Computed values

[WOCl2(OH)2(H2O)]⁻ in aqueous solution, spin doublet, distorted octahedral coordination by ωB97M-V/SMD//B3LYP-D4 with no outer waters -> smallest W–Cl Wiberg bond index (WBI) 0.55, largest W–Cl Wiberg bond order 0.57, W–oxo Wiberg bond index 1.79, bond order between tungsten and coordinated OH⁻ from Wiberg analysis 0.71, Wiberg bond index between tungsten and the aqua ligand 0.18